We ran optB88-vdW on rev-vdW-DF2 geometries on an ordered monolayer of the thiol C7H8S (R-SH → RS* + H*, R = benzyl, H* on a surface anion) on pristine (10-10) face of GaN (3.04 molecules per square nanometre, with 1 in the computational cell) (remark: not checked against measurements) and found that its average reaction energy per adsorbate (uncoated surface and gas as reference, negative = favourable) is -3.27 eV.